Calculations on VGeP in I4mm with N12 yield an elastic constant C13 of 97.02 GPa, an elastic constant C33 of 261.4 GPa, an elastic constant C44 of 145.1 GPa, a Poisson's ratio (Hill average) of 0.191, a longitudinal speed of sound in a polycrystal of 7.303 km/s and a transverse speed of sound in a polycrystal of 4.513 km/s. Calculations on InAl4P2As3 in R3m with GGA-PBEsol yield an elastic constant C13 of 39.93 GPa, an elastic constant C33 of 143.4 GPa, an elastic constant C44 of 33.43 GPa, a Poisson's ratio (Hill average) of 0.277, a Vickers hardness (empirical estimate) of 5.802 GPa and a longitudinal speed of sound in a polycrystal of 5.799 km/s. Calculations on Li2BaTiO4 in I-42m with GGA-PBEsol yield an elastic constant C13 of 49.81 GPa, an elastic constant C33 of 120.0 GPa, an elastic constant C44 of 24.38 GPa, a Poisson's ratio (Hill average) of 0.321, a longitudinal speed of sound in a polycrystal of 5.442 km/s and a transverse speed of sound in a polycrystal of 2.793 km/s. Calculations on gold tantalum oxide (AuTaO₃) in R-3c with GGA-PBEsol yield an elastic constant C13 of 192.1 GPa, an elastic constant C33 of 283.7 GPa, an elastic constant C44 of 87.98 GPa, a Poisson's ratio (Hill average) of 0.374, a longitudinal speed of sound in a polycrystal of 5.115 km/s and a transverse speed of sound in a polycrystal of 2.292 km/s. Calculations on GaAlN2 in P3m1 with GGA-PBEsol yield an elastic constant C13 of 98.30 GPa, an elastic constant C33 of 381.0 GPa, an elastic constant C44 of 96.97 GPa, a Poisson's ratio (Hill average) of 0.260, a Vickers hardness (empirical estimate) of 16.93 GPa and a longitudinal speed of sound in a polycrystal of 8.545 km/s. Calculations on Na₂ScO₆Cl in R-3 with SOGGA yield an elastic constant C13 of 82.14 GPa, an elastic constant C33 of 236.5 GPa, an elastic constant C44 of 77.64 GPa, a Poisson's ratio (Hill average) of 0.261, a longitudinal speed of sound in a polycrystal of 8.187 km/s and a transverse speed of sound in a polycrystal of 4.658 km/s. With GGA-PBEsol, we obtain for Na2ZnGeCl6 in R3 an elastic constant C13 of 9.88 GPa, an elastic constant C33 of 16.23 GPa, an elastic constant C44 of 5.70 GPa, a Poisson's ratio (Hill average) of 0.318, a longitudinal speed of sound in a polycrystal of 2.969 km/s and a transverse speed of sound in a polycrystal of 1.532 km/s. Calculations on magnesium tin sulfide (Mg₂SnS₃) in P-3m1 with LDA yield an elastic constant C13 of 54.63 GPa, an elastic constant C33 of 134.3 GPa, an elastic constant C44 of 51.75 GPa, a Poisson's ratio (Hill average) of 0.268, a longitudinal speed of sound in a polycrystal of 5.890 km/s and a transverse speed of sound in a polycrystal of 3.317 km/s. With GGA-PBEsol, we obtain for MgRh2In in P4/mmm an elastic constant C13 of 118.2 GPa, an elastic constant C33 of 235.9 GPa, an elastic constant C44 of 99.24 GPa, a Drude plasma energy (mean over directions) of 5.341 eV, a Drude plasma energy (in the basal plane) of 5.325 eV and a Drude plasma energy (along c) of 5.374 eV. Calculations on Pb₂F₂ClBr in P4mm with GGA-PBEsol yield an elastic constant C13 of 39.18 GPa, an elastic constant C33 of 50.71 GPa, an elastic constant C44 of 18.85 GPa, a Poisson's ratio (Hill average) of 0.329, a longitudinal speed of sound in a polycrystal of 3.137 km/s and a transverse speed of sound in a polycrystal of 1.584 km/s. Calculations on indium aluminum phosphide (InAl₅P₆) in P3m1 with GGA-PBEsol yield an elastic constant C13 of 44.30 GPa, an elastic constant C33 of 165.4 GPa, an elastic constant C44 of 33.66 GPa, a Poisson's ratio (Hill average) of 0.286, a Vickers hardness (empirical estimate) of 6.246 GPa and a longitudinal speed of sound in a polycrystal of 6.972 km/s. With GGA-PBEsol, we obtain for Al₇N₃Sb₄ in R3 an elastic constant C13 of 59.21 GPa, an elastic constant C33 of 169.2 GPa, an elastic constant C44 of 15.25 GPa, a Poisson's ratio (Hill average) of 0.357, a longitudinal speed of sound in a polycrystal of 5.191 km/s and a transverse speed of sound in a polycrystal of 2.449 km/s. Calculations on sodium thallium iodide (NaTlI₂) in R3m with GGA-PBEsol yield an elastic constant C13 of 13.33 GPa, an elastic constant C33 of 38.52 GPa, an elastic constant C44 of 4.94 GPa, a Poisson's ratio (Hill average) of 0.352, a longitudinal speed of sound in a polycrystal of 2.111 km/s and a transverse speed of sound in a polycrystal of 1.008 km/s. Calculations on BaMg3S4 in P63/mmc with GGA-PBEsol yield an elastic constant C13 of 39.19 GPa, an elastic constant C33 of 134.4 GPa, an elastic constant C44 of 42.75 GPa, a Poisson's ratio (Hill average) of 0.253, a longitudinal speed of sound in a polycrystal of 5.841 km/s and a transverse speed of sound in a polycrystal of 3.360 km/s. Calculations on CdAu₂Al intermetallic in P4/mmm with HSE yield an elastic constant C13 of 108.7 GPa, an elastic constant C33 of 164.0 GPa, an elastic constant C44 of 44.70 GPa, a Poisson's ratio (Hill average) of 0.421, a longitudinal speed of sound in a polycrystal of 3.274 km/s and a transverse speed of sound in a polycrystal of 1.207 km/s. Calculations on barium strontium bismuth fluoride (BaSrBiF) in P4/nmm with LDA yield an elastic constant C13 of 23.46 GPa, an elastic constant C33 of 55.09 GPa, an elastic constant C44 of 14.19 GPa, a Poisson's ratio (Hill average) of 0.304, a longitudinal speed of sound in a polycrystal of 2.914 km/s and a transverse speed of sound in a polycrystal of 1.546 km/s.